Computed values

We ran OFR2 on Ag1 Au1 Cl4 Cs2 F2 (Fmmm, no. 69) (remark: doubtful: it includes the strain energy of another functional's geometry) and found that its mixing energy relative to Cs$_2$AgAuF$_6$ and Cs$_2$AgAuCl$_6$ in the I4/mmm structure is 24.17 meV per atom.